Calculated properties

DFT-PBEsol predicts that PdSe2F [C2221, No. 20] (+3% [100] uniaxial strain) (remark: without LO-TO splitting) has a highest optical phonon frequency at Γ of 319 cm-1.